Computed values

Zr2InN (P63/mmc) (+0.8% biaxial strain in the (0001) plane) was studied in r²SCAN+rVV10, where its density of states within about 0.2 eV of the Fermi energy equals 0.407 states/eV per atom, its strain energy per atom equals 1.560 meV/atom and its average of the two in-plane principal stresses (tension taken as positive) equals 1.907 GPa.

A15 Nb3In was studied in LDA, where its density of states within about 0.2 eV of the Fermi energy equals 1.594 states/eV per atom.

Within HSE06, AgAl5 (P-3m1) is found to have a density of states within about 0.2 eV of the Fermi energy of 0.329 states/eV per atom.

Sc4C2SbAs (P-6m2) ((11-20) biaxial strain, ε = +1%) was studied in vdW-DF3-opt2, where its density of states within about 0.2 eV of the Fermi energy equals 0.308 states/eV per atom, its strain energy per atom equals 1.844 meV/atom and its average of the two in-plane principal stresses (tension taken as positive) equals 1.984 GPa.

Within LDA, VSe2 (R3m) (at 0.5 GPa) is found to have a density of states within about 0.2 eV of the Fermi energy of 0.809 states/eV per atom, a ⟨v_F⟩ of 1.953 10⁵ m/s, a spin polarization near E_F of -19.78 % and a largest on-site spin moment of 0.507 μB.

Within MS-B86bl, Hf3Co2Cu3 (P-62m) is found to have a density of states within about 0.2 eV of the Fermi energy of 0.800 states/eV per atom.

Within HSE06+D3(BJ), Pd3TeSe5 (R3) (at the lattice parameters of Pt3TeSe5) is found to have a density of states within about 0.2 eV of the Fermi energy of 0.281 states/eV per atom.

Within vdW-DF3-opt1, MoRu2Al6 (Fmmm) is found to have a density of states within about 0.2 eV of the Fermi energy of 0.694 states/eV per atom.

Within SCAN, Zr2Se3 (R-3) is found to have a density of states within about 0.2 eV of the Fermi energy of 0.413 states/eV per atom.

In3Ag2Co2Sb3 (P3m1) (at 4 GPa) was studied in r²SCAN+SOC, where its density of states within about 0.2 eV of the Fermi energy equals 0.468 states/eV per atom.

Within LDA, Pb2SnSiAs4 (I-42m) is found to have a density of states within about 0.2 eV of the Fermi energy of 0.459 states/eV per atom.

Within r²SCAN+D3(BJ), copper germanium sulfide (Cu2GeS3) (Imm2) ((001) biaxial strain, ε = +1.5%) is found to have a density of states within about 0.2 eV of the Fermi energy of 0.073 states/eV per atom.

Within r²SCAN, CoPt2Cu5 (I4/mmm) is found to have a density of states within about 0.2 eV of the Fermi energy of 0.342 states/eV per atom and a largest on-site spin moment of 1.961 μB.

Within GGA-PBEsol, RhNi2Cu2Al5 (P4mm) (-1% biaxial strain in the (001) plane) is found to have a density of states within about 0.2 eV of the Fermi energy of 0.341 states/eV per atom and an average of the two in-plane principal stresses (tension taken as positive) of -1.668 GPa.

ZrPtSe3Te (Cm) (at 1.5 GPa) was studied in rev-vdW-DF2, where its density of states within about 0.2 eV of the Fermi energy equals 0.283 states/eV per atom.

ZnMnO2F2 (Cmmm) was studied in rVV10, where its density of states within about 0.2 eV of the Fermi energy equals 0.544 states/eV per atom, its spin polarization near E_F equals 99.85 %, its modulus of rigidity (Hill average) equals 39.74 GPa, its VRH-averaged elastic modulus E equals 106.0 GPa, its largest on-site spin moment equals 2.665 μB and its Voigt-Reuss-Hill Poisson ratio ν_VRH equals 0.334.

NbW2B6 (R-3m) was studied in GGA-PBEsol, where its density of states within about 0.2 eV of the Fermi energy equals 0.322 states/eV per atom.

SnGe5Pb2 (Pmm2) was studied in MS1, where its density of states within about 0.2 eV of the Fermi energy equals 0.129 states/eV per atom.

Within HSE12s, YCuO3 (R-3c) (+1.6% biaxial strain in the (0001) plane, other dimensions held) is found to have a density of states within about 0.2 eV of the Fermi energy of 0.173 states/eV per atom, a strain energy per atom of 7.962 meV/atom and an average of the two in-plane principal stresses (tension taken as positive) of 7.303 GPa.

Within AM05, Cr7Ge (Pm-3) is found to have a density of states within about 0.2 eV of the Fermi energy of 0.919 states/eV per atom.

CoCuAl (I4mm) (+1.5% uniaxial strain along [100]) was studied in LDA, where its density of states within about 0.2 eV of the Fermi energy equals 0.484 states/eV per atom and its ⟨v_F⟩ equals 3.877 10⁵ m/s.

MnNi6 (C2/m) was studied in GGA-PBEsol, where its density of states within about 0.2 eV of the Fermi energy equals 1.471 states/eV per atom, its spin polarization near E_F equals -32.13 % and its largest on-site spin moment equals 2.607 μB.

HfTa (Pm-3m) ((001) biaxial strain, ε = -2.25%) was studied in r²SCAN, where its density of states within about 0.2 eV of the Fermi energy equals 1.771 states/eV per atom, its ⟨v_F⟩ equals 4.301 10⁵ m/s and its average of the two in-plane principal stresses (tension taken as positive) equals -1.186 GPa.

Within LDA, Ir8Ni (I4/mmm) (+0.75% uniaxial deformation along [100]) is found to have a density of states within about 0.2 eV of the Fermi energy of 1.093 states/eV per atom.

SrZn5P4 (P-3m1) was studied in optB86b-vdW, where its density of states within about 0.2 eV of the Fermi energy equals 0.121 states/eV per atom.

Within rSCAN, Cr3Co (Pm-3n) (on the lattice of Cr3Pd) is found to have a density of states within about 0.2 eV of the Fermi energy of 0.840 states/eV per atom, a spin polarization near E_F of 30.65 % and a largest on-site spin moment of 1.596 μB.

CaLiGa3 (I-4m2) was studied in GGA-PBEsol, where its density of states within about 0.2 eV of the Fermi energy equals 0.355 states/eV per atom.

Within WC, delta-Pd2Al3 (P-3m1) is found to have a density of states within about 0.2 eV of the Fermi energy of 0.233 states/eV per atom.

Within HSE06, Ti5Rh4Al (P4/mmm) (at the lattice parameters of Ti5Mo4Al) is found to have a density of states within about 0.2 eV of the Fermi energy of 0.872 states/eV per atom.

Mn3As (P6_322) was studied in WC (remark: not the ground state), where its density of states within about 0.2 eV of the Fermi energy equals 0.781 states/eV per atom, its spin polarization near E_F equals 29.22 % and its largest on-site spin moment equals 2.058 μB.

MgCoCu2B (P4/mmm) was studied in MGGAC, where its density of states within about 0.2 eV of the Fermi energy equals 0.521 states/eV per atom.

Within GGA-PBEsol, Ni2CoSn (F-43m) (remark: doubtful) is found to have a density of states within about 0.2 eV of the Fermi energy of 1.458 states/eV per atom and a largest on-site spin moment of 0.750 μB.